rutile SnO2 [P42/mnm], N on O's site, charge +1, spin 1, about Cs symmetry, nucleus: Sn with 6 O at 2.05 to 2.11 Å, 4.96 Å from the atom with the most spin, mean of 2 alike by PBEsol on HSE06 geometries (remark: this charge is never the stable one; the isotropic part lacks core polarization) => isotropic ¹¹⁹Sn hyperfine coupling constant A_iso 13.2 MHz, anisotropic ¹¹⁹Sn hyperfine coupling constant b (A∥ = a + 2b) -0.90 MHz